formula, space group, theory, formation energy per atom [eV atom⁻¹]
Ge3Si2, R-3m, DFT (PBEsol), 0.02
HfZrSn2O8 (hafnium zirconium tin oxide), No. 71, DFT (r2SCAN), -2.79
BaHfP2 (barium hafnium phosphide), No. 166, OFR2, -1.25
SnHgS2, P-3m1, DFT (PBEsol), -0.27
KAuH2 (potassium gold hydride), No. 71, PET-OMAD-S (machine-learned potential), -0.13
Ni2ZnGe (nickel zinc germanide), No. 225, MACE-MPA-0 (machine-learned potential), -0.23
ThAgLiRb2O4, No. 8, DFT (PBEsol), -2.01
ZrSH2, No. 160, AM05, -0.91